palladium (100) with layers of MgO, NiO and MgO (bottom to top) at −1% strain was studied in r²SCAN, where its workfunction equals 3.26 eV, its ordering energy E_order equals 86.4 meV, its stress in the film equals -23.5 N/m and its interfacial work of separation equals 1.01 J m-2.